DFT results

* α-quartz SiO2, Va_{O}–Va_{Si} complex, charge -1, spin 1/2, about C1 symmetry, nucleus: O with 2 Si at 1.67 Å, part of the defect, 2.77 Å from the atom with the most spin: hybrid DFT (HSE06) ¹⁷O principal hyperfine coupling constant (smallest in magnitude) 0.66 MHz, intermediate-magnitude principal value of the ¹⁷O hyperfine tensor 1.20 MHz, ¹⁷O A-tensor eigenvalue of largest magnitude 1.52 MHz, core-polarization contribution to the ¹⁷O isotropic hyperfine coupling constant -0.03 MHz